Simulation summary

| compound | symmetry | functional | remark | highest zone-center phonon [cm-1] |
|---|---|---|---|---|
| Cu2TlGaS4 | I-4, no. 82 | PBEsol | without LO-TO splitting | 324 |